Calculated properties

a shorted capacitor of wurtzite Al0.67Sc0.33N (0001) between W(110) electrodes, 8 cation planes thick, ordered alloy with zigzag chains of the rarer cation, bcc W strained to fit the film, abrupt single-domain model, polarized from bottom to top, with one N moved from the film's outermost layer into the electrode at the bottom interface, one per 83 Å², neutral cell | PBEsol with a finer k-mesh on r2SCAN+rVV10 geometries (remark: not checked against measurements) | energy to move that N into the electrode 1.67 eV